First-principles data

monoclinic In3AlGa2Zn3O12 (Cm) by PBEsol (remark: doubtful: it includes the strain energy of another functional's geometry) => alloy formation enthalpy from the R3m parent compounds InGaZnO4 and InAlZnO4 -2.262 meV per atom